First-principles data

Calculations on Ba4Bi3O12Tl (C2/m, no. 12) with r2SCAN meta-GGA yield a volume of 16.2 Å³/atom.
With r2SCAN meta-GGA, we obtain for CaCu4Mg8 (I4/mmm, no. 139) a volume of 18.8 Å³/atom.
With r2SCAN+U, we obtain for CuFeAlO4 (P4122) a volume of 10.0 Å³/atom.
With r2SCAN meta-GGA, we obtain for CoNbTi2 (P4/mmm, no. 123) a volume of 15.5 Å³/atom.